Calculated properties

a mean-field microkinetic model on rev-vdW-DF2 (worse than guessing on published processes) predicts that thermal ALD of Ni on Ni(111) from Ni(tmeda)Cl₂, then Si₂H₆ (doses: 10 Pa for 2 s then 100 Pa for 10 s, with 5 s purges, tmeda: tetramethylethylenediamine) (remark: this model missed its lab check; the model has no sink for the precursor's carbon, so any that stays limits growth; some by-products' volatility is assumed; by-products leave only because the model's crowding weakens their binding; self-limited growth, with solid Ni2Si favoured) has a net Ni growth per cycle (100 °C) of 2.3 atoms/nm².